According to one-shot HSE06 on r2SCAN+rVV10 orbitals and geometries, an unsupported (111) nanosheet comprising 5 cationic layers of orthorhombic Pca21-HfO2 (polar along c, each face carrying 1 H2O per 45 Å² surface cell) (remark: the same calculation in r2SCAN+rVV10 missed its lab check; includes the effect of the field from its faces' net charge) has an adsorption energy per H2O relative to the bare film (negative if favorable) of -1.473 eV. According to one-shot HSE06 on r2SCAN+rVV10 orbitals and geometries, an unsupported (001) nanosheet comprising 6 cationic layers of orthorhombic Pca21-Hf0.5Zr0.5O2 (polar axis c, Hf and Zr in alternate planes, with 1 × (3 O replaced by 2 N) on each face per 26 Å² cell, faces named by its polarization as cut) (remark: not checked against measurements; the film left that phase as it relaxed, and what it became depends on the search; rough, as the bare film leaves this phase) has a reaction energy per 3 O replaced by 2 N in the bare film, consuming NH3 and releasing H2O (negative if favorable) of 5.167 eV. According to HSE06 on r2SCAN+rVV10 geometries, an unsupported (011) nanosheet comprising 8 cationic layers of orthorhombic Pca21-ZrO2 (polar direction c, 38 Å² surface cell with 2 H⁺ attached to the negative face and 2 OH⁻ to the positive face) (remark: not checked against measurements; includes the effect of the field from its faces' net charge; rough, as the bare film leaves this phase) has a reaction energy relative to the bare film per pair of charges added to the surfaces, with uptake of H2O (negative if favorable) of -0.397 eV.